In<sub>3</sub>Pd<sub>3</sub>Pt<sub>3</sub>Sc<sub>2</sub>Zr (space group Imm2, #44), (100) in-plane biaxial strain of +2%, no out-of-plane cell relaxation by PET-MAD-S 1.6 (machine-learned potential) => minimum optical phonon frequency ω<sub>min</sub> at the Γ point (imaginary modes negative) -28.46 1/cm